DFT results

At the r2SCAN level, Rh4CuZnGa2 (space group P4/mmm, no. 123) shows an electronic density of states near the Fermi level (within about 0.4 eV) of 0.587 states/eV per atom.